crystal	case	method	remark	result
Si(100)-(2×1) passivated with one H per dimer atom (two per dimer)	etch step (*Si)2(*SiH)SnF + HF(g) + H2O(g) → (*Si)(*SiH)SnF2 + *SiH + H2O(g) (HF breaking the Sn-Si back bond, with H2O as the proton's relay; Sn in place of the reacting Si atom), 1.18 nm^2 surface supercell	transition-state theory on rev-vdW-DF2//r2SCAN+rVV10	r2SCAN+rVV10 missed its lab check on barriers	log10 of the rate constant (s⁻¹) from the adsorbed state at 25 °C -11.2; log10 of the rate constant (s⁻¹) from the adsorbed state at 250 °C -1.3; log10 of the rate constant (s⁻¹) from the adsorbed state at 600 °C 4.0
hydrogen-passivated Si0.5Ge0.5(100)-2×1 surface with a single H bonded to every dimer atom	etch step (*Ge)(*GeH)(*Si)SiF + HF(g) + H2O(g) → (*Ge)(*GeH)SiF2 + *SiH + H2O(g) (HF breaking the Si-Si back bond, with H2O as the proton's relay), initial coordination shell of Si: F at 1.61 Å, Si at 2.36 Å, two Ge at 2.40 and 2.46 Å, rupture of the 2.36 Å bond, supercell area 1.22 nm²	transition-state theory on HSE06-D3(BJ)//r2SCAN+rVV10	r2SCAN+rVV10 missed its lab check on barriers; one random arrangement of the alloy	log10 of the rate constant in s⁻¹ for reaction from the adsorbed state at 25 °C -9.4; log10 of the rate constant in s⁻¹ for reaction from the adsorbed state at 250 °C -0.7; log10 of the rate constant in s⁻¹ for reaction from the adsorbed state at 600 °C 3.9
non-crystalline SiO2 with 4.1 surface OH per nm²	reaction O-H* + O-Si(nPr)Cl2* → (O)2Si(nPr)Cl* + HCl (later ligand exchange; following O-H* + Si(nPr)Cl3 → O-Si(nPr)Cl2* + HCl; the grafted Si is bonded to one O of the surface), periodic surface cell, 1.45 nm²	transition-state theory on RPBE//r2SCAN+rVV10	r2SCAN+rVV10 missed its lab check on barriers; a higher saddle may lie on the way; one patch of a glass that a learned potential made	lg(k/s⁻¹) at 100 °C -5.5; lg(k/s⁻¹) at 200 °C -1.9; lg(k/s⁻¹) at 300 °C 0.4; lg(k/s⁻¹) at 400 °C 2.1